Simulation summary

full-Heusler Co<sub>2</sub>FeAl(110) on hexagonal Si<sub>3</sub>N<sub>4</sub>(10-10) by r2SCAN+rVV10 (remark: this method failed a lab check: work of separation) → work of separation W<sub>sep</sub> 2.71 J/m2